Calculated properties

* amorphous phase of In-Ga-Zn-O with 1:1:2 cation stoichiometry, O atom (bonded to 1 In, 1 Ga and 2 Zn; 3.96 Å from the defect) at interstitial H (charge -1; as H on metal; nearest metals Ga at 1.7 Å, In at 1.9 Å, Zn at 2.7 Å, In at 3.1 Å and Zn at 3.2 Å): LAK on r2SCAN geometries (remark: such values missed their lab check; a learned potential made the glass; usually not the lowest form at this charge) ¹⁷O quadrupolar coupling constant C_Q -2.33 MHz
* amorphous phase of InGaZnO₄ (3 K/ps quench), O atom (bonded to 1 In and 2 Ga; 2.65 Å from the defect) at an O vacancy (charge +2; the missing O was bonded to 2 In and 2 Ga; nearest metals Ga at 2.0 Å, Ga at 2.3 Å, In at 2.5 Å, In at 2.5 Å and Ga at 3.0 Å): HSE06 on r2SCAN geometries (remark: such values missed their lab check; a learned potential made the glass) ¹⁷O quadrupolar coupling constant C_Q 6.30 MHz
* amorphous phase of In-Ga-Zn-O with 2:2:1 cation stoichiometry, O atom (bonded to 3 In and 1 Zn; 3.04 Å from the defect) at interstitial H (charge -1; as H on metal; nearest metals In at 1.9 Å, In at 2.0 Å, Ga at 2.6 Å, Ga at 3.1 Å and In at 3.1 Å): LAK on r2SCAN geometries (remark: such values missed their lab check; a learned potential made the glass; usually not the lowest form at this charge) ¹⁷O quadrupolar coupling constant C_Q 1.92 MHz
* amorphous phase of In-Ga-Zn-O with 4:2:3 cation stoichiometry, O atom (neighbours Ga at 1.82 Å (which has 4 O), Zn at 1.99 Å (5 O), In at 2.08 Å (6 O); 3.38 Å from the defect) at an O vacancy (charge 0; the missing O was bonded to 1 In and 2 Ga; nearest metals Ga at 1.5 Å, In at 1.7 Å, Ga at 2.9 Å, In at 3.0 Å and Zn at 3.2 Å): HSE06 on r2SCAN geometries (remark: such values missed their lab check; a learned potential made the glass) ¹⁷O quadrupolar coupling constant C_Q 5.06 MHz, asymmetry ηQ of the quadrupole coupling tensor 0.46
* amorphous form of In₂O₃, O atom (bonded to 4 In at 2.17 to 2.33 Å), defect-free, quenched sample 1: LAK on r2SCAN geometries (remark: such values missed their lab check; a learned potential made the glass) ¹⁷O quadrupolar coupling constant C_Q 2.41 MHz
* amorphous In-Ga mixed oxide with a molar In-to-Ga ratio of 2:1, O atom (bonded to 3 In and 1 Ga at 1.88 to 2.35 Å) (the higher in coupling of 2 such), defect-free, quenched sample 2: HSE06 on r2SCAN geometries (remark: such values missed their lab check; a learned potential made the glass) ¹⁷O quadrupolar coupling constant C_Q 3.44 MHz
* amorphous In-Ga mixed oxide with a molar In-to-Ga ratio of 3:1, O atom (bonded to 3 Ga; 3.07 Å from the defect) at an O vacancy holding two H (charge +2; as one H on metal and a hydroxyl; the missing O was bonded to 1 In and 2 Ga; nearest metals In at 1.8 Å, Ga at 1.8 Å, Ga at 2.7 Å, Ga at 2.9 Å and Ga at 3.5 Å): LAK on r2SCAN geometries (remark: such values missed their lab check; a learned potential made the glass) ¹⁷O quadrupolar coupling constant C_Q 6.64 MHz
* amorphous Ga-Zn mixed oxide with a molar Ga-to-Zn ratio of 1:5, O atom (bonded to 1 Ga and 3 Zn; 3.64 Å from the defect) at interstitial H (charge -1; as H on metal; nearest metals Zn at 1.7 Å, Zn at 2.0 Å, Zn at 2.2 Å, Zn at 3.0 Å and Ga at 3.2 Å): LAK on r2SCAN geometries (remark: such values missed their lab check; a learned potential made the glass; usually not the lowest form at this charge) ¹⁷O quadrupolar coupling constant C_Q 2.69 MHz
* amorphous phase of In-Ga-Zn-O with 2:1:3 cation stoichiometry, O atom (bonded to 1 In and 3 Zn; 3.18 Å from the defect) at an O vacancy (charge 0; the missing O was bonded to 1 In, 1 Ga and 2 Zn; nearest metals Ga at 1.7 Å, In at 1.9 Å, Zn at 2.0 Å, Zn at 2.6 Å and Ga at 2.8 Å): HSE06 on r2SCAN geometries (remark: such values missed their lab check; a learned potential made the glass; it may ionize in a larger cell) ¹⁷O quadrupolar coupling constant C_Q 2.95 MHz
* amorphous In-Zn mixed oxide with a molar In-to-Zn ratio of 1:2, O atom (bonded to 4 Zn; 3.56 Å from the defect) at an O vacancy (charge 0; the missing O was bonded to 2 In and 2 Zn; nearest metals Zn at 1.7 Å, In at 1.8 Å, In at 2.1 Å, Zn at 2.9 Å and Zn at 3.5 Å): HSE06 on r2SCAN geometries (remark: such values missed their lab check; a learned potential made the glass; it may ionize in a larger cell) ¹⁷O quadrupolar coupling constant C_Q -0.78 MHz
* amorphous In-Zn oxide (In:Zn = 2:1), O atom (bonded to 3 In and 1 Zn at 2.03 to 2.23 Å), defect-free, quenched sample 2: r2SCAN meta-GGA (remark: such values missed their lab check; a learned potential made the glass) ¹⁷O quadrupolar coupling constant C_Q 3.02 MHz, asymmetry ηQ of the quadrupole coupling tensor 0.85
* amorphous phase of In-Ga-Zn-O with 4:1:1 cation stoichiometry, O atom (bonded to 4 In; 3.93 Å from the defect) at an O vacancy holding one H (charge +1; as H on metal; the missing O was bonded to 1 In and 2 Ga; nearest metals Ga at 1.8 Å, In at 2.3 Å, Ga at 2.7 Å, In at 3.6 Å and In at 3.6 Å): r2SCAN meta-GGA (remark: such values missed their lab check; a learned potential made the glass) ¹⁷O quadrupolar coupling constant C_Q -1.77 MHz, asymmetry ηQ of the quadrupole coupling tensor 0.20
* amorphous In-Ga-Zn oxide (In:Ga:Zn = 1:1:4), O atom (bonded to 2 Ga and 1 Zn at 1.85 to 1.92 Å), defect-free, quenched sample 1: r2SCAN meta-GGA (remark: such values missed their lab check; a learned potential made the glass) ¹⁷O quadrupolar coupling constant C_Q 5.58 MHz, asymmetry ηQ of the quadrupole coupling tensor 0.30
* amorphous phase of In-Ga-Zn-O with 3:1:1 cation stoichiometry, O atom (bonded to 3 In and 1 Ga at 2.13 to 2.27 Å), defect-free, quenched sample 2: r2SCAN with semicore states (remark: such values missed their lab check; a learned potential made the glass) ¹⁷O quadrupolar coupling constant C_Q 1.95 MHz
* amorphous In-Ga mixed oxide with a molar In-to-Ga ratio of 1:5, O atom (bonded to 3 Ga; 3.21 Å from the defect) at interstitial H (charge -1; as a hydroxyl; nearest metals Ga at 2.3 Å, Ga at 2.4 Å, In at 2.6 Å, Ga at 2.8 Å and Ga at 3.0 Å): LAK on r2SCAN geometries (remark: such values missed their lab check; a learned potential made the glass; metals trap two of the electrons, and in HSE06 such forms are almost never as stable as charge +1) ¹⁷O quadrupolar coupling constant C_Q 4.09 MHz
* amorphous In-Ga-Zn oxide (In:Ga:Zn = 1:3:6), O atom (bonded to 1 In and 2 Zn; to 1 In and 3 Zn without the defect; 1.82 Å from the defect) at an O vacancy (charge +2; the missing O was bonded to 1 In and 2 Zn; nearest metals In at 2.1 Å, Zn at 2.3 Å, Zn at 3.0 Å, Ga at 3.3 Å and Zn at 3.4 Å): LAK on r2SCAN geometries (remark: such values missed their lab check; a learned potential made the glass) ¹⁷O quadrupolar coupling constant C_Q -4.31 MHz
* amorphous In-Ga-Zn oxide (In:Ga:Zn = 1:3:2), O atom (neighbours Zn at 1.97 Å (which has 4 O), In at 2.06 Å (4 O), In at 2.08 Å (5 O); 2.55 Å from the defect) at interstitial H (charge -1; as H on metal; nearest metals Ga at 1.5 Å, Zn at 2.5 Å, In at 2.5 Å, Ga at 3.0 Å and Zn at 3.4 Å): r2SCAN meta-GGA (remark: such values missed their lab check; a learned potential made the glass; usually not the lowest form at this charge) ¹⁷O quadrupolar coupling constant C_Q 5.06 MHz, asymmetry ηQ of the quadrupole coupling tensor 0.19
* amorphous phase of In-Ga-Zn-O with 1:4:1 cation stoichiometry, O atom (bonded to 1 In and 2 Ga; 3.15 Å from the defect) at an O vacancy (charge +2; the missing O was bonded to 1 In and 2 Ga; nearest metals Ga at 1.7 Å, Ga at 2.1 Å, In at 2.8 Å, Zn at 3.0 Å and Ga at 3.4 Å): r2SCAN meta-GGA (remark: such values missed their lab check; a learned potential made the glass) ¹⁷O quadrupolar coupling constant C_Q 6.14 MHz, asymmetry ηQ of the quadrupole coupling tensor 0.33
* amorphous In-Zn mixed oxide with a molar In-to-Zn ratio of 1:1, O atom (bonded to 2 In and 2 Zn; 3.30 Å from the defect) at an O vacancy holding two H (charge +2; as one H on metal and a hydroxyl; the missing O was bonded to 3 In and 1 Zn; nearest metals Zn at 1.9 Å, In at 2.2 Å, In at 2.2 Å, In at 2.7 Å and Zn at 3.3 Å): LAK on r2SCAN geometries (remark: such values missed their lab check; a learned potential made the glass; the structure isn't a minimum in HSE06) ¹⁷O quadrupolar coupling constant C_Q -1.62 MHz
* amorphous In-Ga mixed oxide with a molar In-to-Ga ratio of 1:1, O atom (bonded to 3 Ga; 3.03 Å from the defect) at an O vacancy holding one H (charge +1; as H on metal; the missing O was bonded to 1 In and 2 Ga; nearest metals Ga at 1.8 Å, Ga at 2.2 Å, In at 2.5 Å, Ga at 2.8 Å and In at 3.6 Å): LAK on r2SCAN geometries (remark: such values missed their lab check; a learned potential made the glass) ¹⁷O quadrupolar coupling constant C_Q 3.90 MHz
* amorphous phase of In-Ga-Zn-O with 10:1:1 cation stoichiometry, O atom (bonded to 4 In at 2.12 to 2.30 Å) (the lower in coupling of 2 such), defect-free, quenched sample 4: HSE06 on r2SCAN geometries (remark: such values missed their lab check; a learned potential made the glass) ¹⁷O quadrupolar coupling constant C_Q 1.45 MHz
* amorphous In-Zn oxide (In:Zn = 1:3), O atom (bonded to 4 Zn at 1.90 to 2.05 Å), defect-free, quenched sample 4: r2SCAN with semicore states (remark: such values missed their lab check; a learned potential made the glass) ¹⁷O quadrupolar coupling constant C_Q 1.66 MHz
* amorphous Ga-Zn mixed oxide with a molar Ga-to-Zn ratio of 5:1, O atom (bonded to 3 Ga; 2.31 Å from the defect) at an O vacancy (charge +2; the missing O was bonded to 4 Ga; nearest metals Ga at 1.9 Å, Ga at 2.1 Å, Ga at 2.2 Å, Ga at 2.4 Å and Ga at 3.6 Å): LAK on r2SCAN geometries (remark: such values missed their lab check; a learned potential made the glass) ¹⁷O quadrupolar coupling constant C_Q 5.98 MHz
* amorphous Ga-Zn oxide (Ga:Zn = 1:1), O atom (bonded to 2 Ga and 1 Zn; 2.53 Å from the defect) at an O vacancy holding one H (charge -1; as H on metal; the missing O was bonded to 2 Ga and 2 Zn; nearest metals Ga at 1.5 Å, Ga at 1.6 Å, Zn at 1.9 Å, Zn at 2.4 Å and Zn at 2.9 Å): HSE06 on r2SCAN geometries (remark: such values missed their lab check; a learned potential made the glass; metals trap two of the electrons, and in HSE06 such forms are almost never as stable as charge +1) ¹⁷O quadrupolar coupling constant C_Q 5.76 MHz